Calculated properties

1. tetragonal Zn<sub>5</sub>Se<sub>4</sub>Te (I-4m2), -2% equibiaxial strain in (100): DFT-r2SCAN computed band gap 1.5 eV
2. tetragonal CuAg<sub>2</sub>Mo<sub>2</sub> (I4mm), +2.4% uniaxial deformation along [001], cell otherwise fixed: DFT-r2SCAN (remark: without LO-TO splitting) highest phonon wavenumber at q = 0 (without LO–TO splitting) 205 1/cm
3. TiIrGe (P63/mmc): PET-OMAD-S (machine-learned potential) lowest zone-center optical phonon frequency (negative if imaginary) 85.83 1/cm
4. orthorhombic ZnV<sub>5</sub> (Cmmm): PET-MAD-S 1.6 (machine-learned potential) heat of formation 0.0 eV atom⁻¹
5. trigonal ZnCd<sub>2</sub>Mg<sub>3</sub>Se<sub>6</sub> (P3m1), at the lattice parameters of Mg<sub>3</sub>Cd<sub>2</sub>ZnS<sub>6</sub>: DFT-HSE06 computed minimum direct band gap 2.450 eV
6. orthorhombic Pt<sub>2</sub>CdZnMg<sub>2</sub>O<sub>8</sub> (Imm2): PBE0 volume per atom 12 Å³ per atom
7. trigonal Zn<sub>2</sub>HgCdSe<sub>4</sub> (P3m1): PET-OMAD-S (machine-learned potential) volume per atom 25 Å³ per atom
8. trigonal Al<sub>2</sub>Hf<sub>4</sub>CF (P-3m1): DFT-HSE06 (remark: doubtful: it includes the strain energy of another functional's geometry) heat of formation -0.8 eV atom⁻¹
9. tetragonal In<sub>2</sub>Ni<sub>4</sub>Co<sub>2</sub>BC (I4/mmm): SevenNet-l3i5 (machine-learned potential) arithmetic mean of the Voigt and Reuss shear moduli 31.84 GPa, Hill Young's modulus E<sub>H</sub> 89.14 GPa, elastic constant C<sub>11</sub> 180.3 GPa, elastic constant C<sub>12</sub> 165.1 GPa, elastic constant C<sub>13</sub> 88.54 GPa, elastic constant C<sub>33</sub> 292.4 GPa
10. In3Al2N2P3 (R3m), +2.4% uniaxial strain along [1-100]: DFT-PBEsol E(ε) − E(0) 3.582 meV/atom, applied uniaxial stress (σ > 0 for tension) 2.544 GPa
11. rhombohedral AlVO<sub>3</sub> (R-3): DFT-PBEsol (remark: without LO-TO splitting) highest phonon wavenumber at q = 0 (without LO–TO splitting) 720 1/cm
12. monoclinic ZnAg<sub>2</sub>SiO<sub>4</sub> (Pc), uniaxially strained by -0.5% along [001]: DFT-r2SCAN computed band gap 1.0 eV
13. CdZn2SeTe2 (P3m1): PET-OMat-S+D3(BJ) (machine-learned potential) (remark: without LO-TO splitting) highest phonon wavenumber at q = 0 (without LO–TO splitting) 198 1/cm
14. monoclinic AlInO<sub>3</sub> (P2<sub>1</sub>/m): DFT-PBEsol m<sub>e</sub>* 0.32 mₑ
15. rhombohedral Mg<sub>2</sub>Be<sub>2</sub>Se<sub>3</sub>Te (R3m), uniaxially strained by -1% along [1-100]: DFT-r2SCAN (remark: without LO-TO splitting) highest phonon wavenumber at q = 0 (without LO–TO splitting) 550 1/cm
16. trigonal MgKPCl<sub>6</sub> (P312): DFT-r2SCAN heat of formation -1.5 eV atom⁻¹
17. trigonal PbAgRbF<sub>6</sub> (P312): AM05 heat of formation -1.9 eV atom⁻¹
18. trigonal V<sub>2</sub>S<sub>3</sub>Te (P3m1): DFT (LDA) computed band gap 0.0 eV
19. tetragonal AlB<sub>4</sub>N<sub>5</sub> (I-4): GFN1-xTB (tight binding) v<sub>t</sub> (polycrystal) 8.021 km s⁻¹, elastic Debye temperature θ<sub>D</sub> 1387 K
20. orthorhombic AuPtRuV (Pmmm), -3% equibiaxial strain in (100): PBEsol+SOC DOS near E<sub>F</sub> (about ±0.2 eV) 1.002 states/eV per atom, maximum atom-resolved spin moment 0.950 Bohr magnetons, maximum absolute m<sub>orb</sub> over all atomic sites 0.028 Bohr magnetons
21. cubic AlCdIrTi (F-43m): DFT (LDA) (remark: doubtful: the gap is so narrow that the bands may be inverted) m<sub>e</sub>* 1.50 mₑ
22. rhombohedral ZnSiN<sub>2</sub> (R-3m): DFT-PBEsol ε<sub>s</sub> 43
23. MgCd3SeTe3 (Amm2): MACE-MPA-0 (machine-learned potential) heat of formation -0.6 eV atom⁻¹
24. orthorhombic LaYSi<sub>2</sub> (Amm2): DFT-PBEsol compression modulus 82 GPa